DFT results

AuGaNi2 [Cmmm, #65] by GGA-PBEsol -> lowest Γ-point phonon frequency excluding acoustic modes (imaginary reported as negative) 38.37 cm-1
GaPS2Se2 [C2, #5], fixed InPS2Se2 cell by GGA-PBEsol -> lowest Γ-point phonon frequency excluding acoustic modes (imaginary reported as negative) 50.79 cm-1, average high-frequency dielectric constant 6.305, mean long-wavelength refractive index 2.511
Hf2Zr2O [P-3m1] by GGA-PBEsol -> lowest Γ-point phonon frequency excluding acoustic modes (imaginary reported as negative) 25.67 cm-1
HgO [P3221], +2.4% uniaxial strain along [0001], other dimensions held by HSE06+D3 -> lowest Γ-point phonon frequency excluding acoustic modes (imaginary reported as negative) 31.69 cm-1
AsCa2MgP [Cmc2_1, #36] by GGA-PBEsol -> lowest Γ-point phonon frequency excluding acoustic modes (imaginary reported as negative) 95.27 cm-1, average high-frequency dielectric constant 8.764, mean phonon thermal conductivity κ_ph at a temperature of 300 K 3.131 W m-1 K-1, isotropic average of the lattice thermal conductivity tensor at 300 K in the absence of isotopic disorder 3.159 W m-1 K-1, mean long-wavelength refractive index 2.961
nickel monoaluminide [P6_3/mmc, #194] by r²SCAN -> lowest Γ-point phonon frequency excluding acoustic modes (imaginary reported as negative) 217.7 cm-1
AgLu2Pd [P4/mmm, #123], +1.5% [110] uniaxial strain by GGA-PBEsol -> lowest Γ-point phonon frequency excluding acoustic modes (imaginary reported as negative) 66.05 cm-1
Rh5Sn [R32, #155] by MACE-MPA-0 (machine-learned potential) -> lowest Γ-point phonon frequency excluding acoustic modes (imaginary reported as negative) 88.66 cm-1
δ′-niobium mononitride [P6_3/mmc, #194], -1.5% [1-100] uniaxial strain by GGA-PBEsol -> lowest Γ-point phonon frequency excluding acoustic modes (imaginary reported as negative) 177.6 cm-1
MoS4W [Amm2, #38] by rVV10 -> lowest Γ-point phonon frequency excluding acoustic modes (imaginary reported as negative) 141.3 cm-1
Ga2Al3P3As2 [Imm2] by PET-OMAD-S (machine-learned potential) -> lowest Γ-point phonon frequency excluding acoustic modes (imaginary reported as negative) 74.37 cm-1, mean phonon thermal conductivity κ_ph at a temperature of 300 K 27.07 W m-1 K-1, isotropic average of the lattice thermal conductivity tensor at 300 K in the absence of isotopic disorder 27.38 W m-1 K-1
Cu2ZnGeSe4 [I-4] by GGA-PBEsol -> lowest Γ-point phonon frequency excluding acoustic modes (imaginary reported as negative) 60.12 cm-1